p(2×1)-O/Mo(110) (0.5 ML, threefold hollow), surface Mo atom (bonded to 2 O and 10 Mo, and to Cl of the adsorbate; 1.1 Å below the adsorbate-free surface's top heavy atom; one of 2 alike) beside reacted Cl2 (split into 2 × Cl (on Mo)), at a coverage of 0.89/nm² by r²SCAN ΔSCF on r²SCAN+rVV10 geometries (remark: other products may be lower) -> core-level Mo 3d5/2 binding energy (from the Fermi level, calibrated to one measured line) 228.34 eV, core-level Mo 3d5/2 binding-energy shift (relative to the substrate's own line) 0.45 eV, initial-state part of the Mo 3d5/2 shift (relative to the substrate's own line) 0.56 eV, final-state (screening) part of the Mo 3d5/2 shift (relative to the substrate's own line) -0.11 eV